Crystal & Symmetry & Functional & Density of states within about 0.2 eV of the Fermi level [states/eV per atom] \\
\hline
hafnium nitride (HfN) & P6_3/mmc & DFT (PBE) & 0.264 \\